When HfCo3B2(10-11) (P6/mmm, #191) (top layer B, then HfCo2) is calculated with r2SCAN, the WF is 4.6 eV. We ran r2SCAN on the (10-1) surface of MgZn3O4 (Cm) (ending in MgZnO2 over Zn2O2, from the bulk band edges) and found that its EA is 3.9 eV. We ran r2SCAN on La2Pt3Al4Si2(001) (Cmmm, #65) (top layer Pt2Al2Si2, then La2PtAl2) and found that its WF is 4.9 eV. When ZnTeF6(11-20) (R-3, #148) (top layer 2 F, then F) is calculated with r2SCAN, the directionally averaged tensile surface stress is 0.5 N/m. When cryolite-type sodium hexafluorogallate(10-1) (top layer F, then F) is calculated with r2SCAN, the occupied surface-state energy referenced to the valence band top is 0.33 eV, the energy of the lowest unoccupied surface state below the CBM is 0.22 eV and the directionally averaged tensile surface stress is 0.1 N/m. We ran r2SCAN on La on Hf's site next to Y on Hf's site in HfO2 (Pca21) (remark: the host may rearrange around La_Hf–Y_Hf(+1); the host may rearrange around La_Hf(+1)) and found that its pairing energy (> 0 is attractive) for La_{Hf} (q = +1) + Y_{Hf} (q = 0) -> (La_{Hf}-Y_{Hf}) (q = +1) is 0.21 eV. When a random solid solution of Ti1.5Zr0.5S (Pnnm, #58) is calculated with r2SCAN, the volume is 16 Å3/atom. We ran DD-RSH-CAM on Y_{i} in Y5ScN6 (C2/m, #12) (remark: further charges may be stable) and found that its (+2/+3) triple donor level above the valence band is 1.07 eV, its (+2/+3) triple donor level below the conduction band is 0.00 eV, its (+1/+2) double donor level above the valence band is 1.07 eV, its (+1/+2) double donor level below the conduction band is 0.00 eV, its (0/+1) donor level above the valence band is 1.07 eV and its donor ionization energy (0/+1) is 0.00 eV. We ran r2SCAN with HSE06 band edges on O_{i} in scandium orthoaluminate perovskite (under the most favorable growth conditions for the defect) (remark: further charges may be stable) and found that its E_form at the VBM (q = +1) is 3.25 eV, its E_form at the VBM (q = 0) is 4.34 eV, its E_form at the VBM (q = -1) is 8.30 eV and its E_form at the VBM (q = -2) is 11.41 eV. When Sm_{Cd} in Ag4CdSi2S7 (Cc, #9) is calculated with HSE06 (remark: 4f levels left out), the (-1/+1) transition level above the valence band is 2.18 eV and the (-1/+1) transition level below the conduction band is 0.20 eV. We ran r2SCAN+rVV10 with HSE06 band edges on La_{Sr} in SrCaTeSe (R3m, #160) (under the most favorable growth conditions for the defect) and found that its ΔHf (EF = E_VBM + Eg/2) is -0.59 eV. When InSiSe3 (P-31m, #162) is calculated with r2SCAN+rVV10, the formation energy from the elements is -0.6 eV atom⁻¹.